Computed values

1. Co2GeAs [#14]: DFT (r2SCAN) net magnetic moment 0.00 μB per atom
2. Ba3Pt2Zn2As4 [#164]: r²SCAN+rVV10 (remark: metallic, and in good metals electrons carry most of the heat) bulk over shear modulus 2.14, longitudinal sound speed 3.92 km/s, transverse sound speed 2.10 km/s, mean sound speed 2.35 km/s, Debye temperature 239 K, minimum lattice thermal conductivity 0.53 W/(m K)
3. CuCoS4 [P21/c]: DFT (r2SCAN) plasma frequency 2.77 eV, rms Fermi velocity 3.62 ×10⁵ m/s, resistivity times mean free path 26.1 ×10⁻¹⁶ Ω m², lowest plasma frequency 2.62 eV, highest plasma frequency 2.92 eV, resistivity times mean free path along best axis 23.8 ×10⁻¹⁶ Ω m²
4. NiPt5Al2 [Pbam]: DFT (r2SCAN) plasma frequency 3.33 eV, rms Fermi velocity 3.70 ×10⁵ m/s, resistivity times mean free path 18.0 ×10⁻¹⁶ Ω m², lowest plasma frequency 3.26 eV, highest plasma frequency 3.39 eV, resistivity times mean free path along best axis 16.7 ×10⁻¹⁶ Ω m²
5. Na2MoF6 [P42/mnm]: r²SCAN+U mean Bader basin volume (Na) 8.2 Å³, mean Bader basin volume (Mo) 10.7 Å³, mean Bader basin volume (F) 16.6 Å³
6. Zn3Cr3O8 [#166]: r²SCAN+U colour CIELAB (L*) 43, colour CIELAB (a*) 1, colour CIELAB (b*) -5, colour CIELAB (C*) 5
7. Y6RuTe2 [#189]: r²SCAN+rVV10 absorption of a small sphere in water (400 to 700 nm) 20 μm²/μm³, absorption of a small sphere in water (700 to 1350 nm) 6.7 μm²/μm³
8. Na2Sc2TeS6 [#12]: DFT (r2SCAN) hole mass (along b) 0.77 m_e, hole mass (at 5° from a) 0.99 m_e, hole mass (at 5° from the normal to the ab plane) 7.4 m_e
9. K2PuBr2Cl4 [C2/m]: r²SCAN+U site moments (Pu) 3.89 μB, site moments (Br) -0.03 μB
10. MgNi2P [#62]: DFT (r2SCAN) interband ε2 (3 eV) 11, interband ε2 (5 eV) 6.6
11. Tl2CoCl4 [#11]: r²SCAN+U+rVV10 shifted to the HSE06 gap refractive index at long wavelengths 1.95, electronic permittivity 3.80, refractive index at 589 nm 2.00, birefringence at long wavelengths 0.055, birefringence at 589 nm 0.061, Abbe number 25
12. Y3ScSb2 [#71]: r²SCAN+rVV10 log moment slope with log volume 1.52, hydrostatic bulk modulus 66.3 GPa
13. B4TeO8 [#15]: DFT (r2SCAN) electron mass (at 6° from c) 2.1 m_e, electron mass (at 6° from the normal to the bc plane) 3.5 m_e, electron mass (along b) 28 m_e
14. Y2PdZn7 [P-4m2]: DFT (r2SCAN) mean Bader charge (Y) 1.72 e, mean Bader charge (Pd) -0.90 e, mean Bader charge (Zn) -0.36 e
15. CaMnGe3 [#194]: DFT (r2SCAN) electrons per atom (filled shells, Mn 3d) 5.8, band centre from the Fermi level (filled shells, Mn 3d) -2.59 eV, electrons per atom (filled shells, Ge 4s) 1.5, band centre from the Fermi level (filled shells, Ge 4s) -8.79 eV, electrons per atom (filled shells, Ge 4p) 3.1, band centre from the Fermi level (filled shells, Ge 4p) -3.23 eV
16. stoiberite (Cu5V2O10): r²SCAN+U net magnetic moment 0.00 μB per atom
17. ScHfRhCu [F-43m]: DFT (r2SCAN) states at the Fermi level per eV per atom of its element (Sc 3d) 0.57, states at the Fermi level per eV per atom of its element (Hf 5d) 0.97, states at the Fermi level per eV per atom of its element (Rh 4d) 0.34, states at the Fermi level per eV per atom of its element (Cu 3d) 0.14
18. BaCa4Zn5 [#123]: DFT (r2SCAN) width of hyperbolic range 0.00 eV, mean interband ε2 from 800 to 2500 nm 27
19. BaAgRu2O8 [#12]: hybrid DFT (HSE06) calculated gap of one spin 2.21 eV
20. VNiPd2 [#139]: DFT (r2SCAN) elastic constant (C11) 266 GPa, elastic constant (C12) 163 GPa, elastic constant (C13) 155 GPa, elastic constant (C33) 268 GPa, elastic constant (C44) 120 GPa, elastic constant (C66) 146 GPa
21. KMgZnBr5 [#15]: r²SCAN+rVV10 electrons per atom (filled shells, K 3p) 6.0, band centre from the valence band top (filled shells, K 3p) -11.79 eV, electrons per atom (filled shells, Zn 3d) 10, band centre from the valence band top (filled shells, Zn 3d) -5.40 eV, electrons per atom (filled shells, Br 4p) 5.7, band centre from the valence band top (filled shells, Br 4p) -1.32 eV
22. Gd2Ni12P7 [#174], recoil-free γ-ray resonance absorption by gadolinium-155: DFT (r2SCAN) mean isomer shift against a source in SmPd3 0.56 mm/s
23. Sr2ZnPN [#11]: DFT (r2SCAN) field gradient Vzz (Zn) 15.5 ×10²¹ V/m², field gradient's asymmetry (Zn) 0.54, quadrupole coupling size (Zn) 45.8 MHz, highest NQR line (Zn) 13.1 MHz, field gradient Vzz (P) 1.33 ×10²¹ V/m², field gradient's asymmetry (P) 0.74
24. Y3ZrP4 [#65]: DFT (r2SCAN) mean Bader charge (Y) 1.81 e, mean Bader charge (Zr) 1.88 e, mean Bader charge (P) -1.83 e
25. Pd2Cu2Ag7 [#12]: DFT (r2SCAN) quadrupole coupling size (Cu) 10.2 MHz, highest NQR line (Cu) 5.35 MHz
26. La2ScMg5 [#139]: DFT (r2SCAN) mean Bader basin volume (La) 31.9 Å³, mean Bader basin volume (Sc) 21.3 Å³, mean Bader basin volume (Mg) 25.9 Å³
27. BaY6Si3B6O24F2 [#156]: DFT (r2SCAN) mean Bader charge (Ba) 1.66 e, mean Bader charge (Y) 2.32 e, mean Bader charge (Si) 3.32 e, mean Bader charge (B) 2.43 e, mean Bader charge (O) -1.60 e, mean Bader charge (F) -0.83 e
28. Ba2Cu6As3 [#189]: DFT (r2SCAN) electrons per atom (filled shells, As 4p) 4.5, band centre from the Fermi level (filled shells, As 4p) -3.08 eV
29. CuV2F12 [#2]: r²SCAN+rVV10 formation energy -2.75 eV per atom
30. LaNiZn2 [#63]: DFT (r2SCAN) bulk modulus 78 GPa
31. MoMnFeAl [#216]: DFT (r2SCAN) bulk over shear modulus 1.63, longitudinal sound speed 6.14 km/s, transverse sound speed 3.57 km/s, mean sound speed 3.96 km/s, Debye temperature 496 K, minimum lattice thermal conductivity 1.3 W/(m K)
32. RhRuNbO6 [#163]: DFT (r2SCAN) mean Bader basin volume (Rh) 11.6 Å³, mean Bader basin volume (Ru) 10.5 Å³, mean Bader basin volume (Nb) 8.9 Å³, mean Bader basin volume (O) 10.9 Å³